Calculated properties

r²SCAN predicts that Mg5LaP4 (P-3m1, No. 164) has a Mg–P nearest-neighbor distance of 2.54 Å and a La–P nearest-neighbor distance of 3.07 Å.
r²SCAN gives AuPt2IrBa8 (Cmmm, No. 65) a Ba–Ir nearest-neighbor distance of 3.06 Å, a Ba–Pt nearest-neighbor distance of 3.12 Å and a Ba–Au nearest-neighbor distance of 3.27 Å.
r²SCAN+rVV10 predicts that VNiFr2S4 (Fddd, No. 70) has a V–S nearest-neighbor distance of 2.17 Å, a Ni–S nearest-neighbor distance of 2.23 Å and a Fr–S nearest-neighbor distance of 3.57 Å.
r²SCAN predicts that Sn4Rh4Ca3 (I-43m, No. 217) has a Rh–Sn nearest-neighbor distance of 2.51 Å and a Ca–Sn nearest-neighbor distance of 3.28 Å.